DFT results

RbKV2Br8 (space group R-3)
functional: r2SCAN+U+rVV10
CBM effective mass: 14.00 m_e

rhombohedral Cs2Pa3ReO12 (space group R-3m, No. 166)
functional: r²SCAN
CBM effective mass: 7.70 m_e

CsBS3O11 (space group P21/c)
functional: r²SCAN
CBM effective mass: 0.80 m_e

orthorhombic Na4Sr3P4 (space group Immm, No. 71)
functional: r²SCAN
CBM effective mass: 0.61 m_e

monoclinic BaSn3S6 (space group P21/m, No. 11)
functional: r2SCAN+rVV10
CBM effective mass: 0.70 m_e

infinite-layer barium cuprate
functional: HSE
CBM effective mass: 0.39 m_e

monoclinic Na2Li2PbO4 (space group C2/m, No. 12)
functional: r²SCAN
CBM effective mass: 0.43 m_e

CsBaTmCl6 (space group P-31c)
functional: r2SCAN+rVV10
CBM effective mass: 0.54 m_e

triclinic C12H8F12I2N2 (space group P-1, No. 2)
functional: r2SCAN+rVV10
CBM effective mass: 9.30 m_e

CaMgP2O7 (space group P-1)
functional: r²SCAN
CBM effective mass: 0.51 m_e

triclinic C7H8N6O2S (space group P-1, No. 2)
functional: r2SCAN+rVV10
CBM effective mass: 8.90 m_e

monoclinic TcSO6F (space group P21/c, No. 14)
functional: r2SCAN+rVV10
CBM effective mass: 16.00 m_e